DFT results

1. AuCuCa2 (Amm2, no. 38): r2SCAN free-carrier plasma frequency 4.72 eV, root-mean-square Fermi velocity 6.14 ×10⁵ m/s, ρλ 14.8 ×10⁻¹⁶ Ω m², minimum plasma frequency 4.00 eV, largest intraband plasma frequency 5.76 eV, ρ × λ (best axis) 10.7 ×10⁻¹⁶ Ω m²
2. ZrNb2Si (Cmcm): r2SCAN free-carrier plasma frequency 3.06 eV, root-mean-square Fermi velocity 2.95 ×10⁵ m/s, ρλ 17.0 ×10⁻¹⁶ Ω m², minimum plasma frequency 2.61 eV, largest intraband plasma frequency 3.29 eV, ρ × λ (best axis) 14.5 ×10⁻¹⁶ Ω m²
3. Cu5RuZr6 (Cmmm, no. 65): r2SCAN free-carrier plasma frequency 3.45 eV, root-mean-square Fermi velocity 3.03 ×10⁵ m/s, ρλ 13.9 ×10⁻¹⁶ Ω m², minimum plasma frequency 3.37 eV, largest intraband plasma frequency 3.49 eV, ρ × λ (best axis) 13.7 ×10⁻¹⁶ Ω m²
4. AuAg5Mg2 (Pbam, no. 55): r2SCAN free-carrier plasma frequency 7.57 eV, root-mean-square Fermi velocity 11.8 ×10⁵ m/s, ρλ 10.5 ×10⁻¹⁶ Ω m², minimum plasma frequency 7.45 eV, largest intraband plasma frequency 7.69 eV, ρ × λ (best axis) 10.2 ×10⁻¹⁶ Ω m²
5. Zn2Sc5Te (I4/mcm, no. 140): r2SCAN free-carrier plasma frequency 1.85 eV, root-mean-square Fermi velocity 2.21 ×10⁵ m/s, ρλ 35.0 ×10⁻¹⁶ Ω m², minimum plasma frequency 1.53 eV, largest intraband plasma frequency 2.37 eV, ρ × λ (best axis) 23.0 ×10⁻¹⁶ Ω m²
6. AgTi3Se6 (R-3): r2SCAN free-carrier plasma frequency 2.21 eV, root-mean-square Fermi velocity 3.04 ×10⁵ m/s, ρλ 32.3 ×10⁻¹⁶ Ω m², minimum plasma frequency 0.94 eV, largest intraband plasma frequency 2.62 eV, ρ × λ (best axis) 23.0 ×10⁻¹⁶ Ω m²
7. NbTiZr (C2/m, no. 12): r2SCAN free-carrier plasma frequency 3.43 eV, root-mean-square Fermi velocity 2.77 ×10⁵ m/s, ρλ 12.6 ×10⁻¹⁶ Ω m², minimum plasma frequency 2.73 eV, largest intraband plasma frequency 4.16 eV, ρ × λ (best axis) 8.86 ×10⁻¹⁶ Ω m²
8. Zr3PtO (Cmcm): r2SCAN free-carrier plasma frequency 3.23 eV, root-mean-square Fermi velocity 3.63 ×10⁵ m/s, ρλ 17.9 ×10⁻¹⁶ Ω m², minimum plasma frequency 2.80 eV, largest intraband plasma frequency 3.84 eV, ρ × λ (best axis) 13.7 ×10⁻¹⁶ Ω m²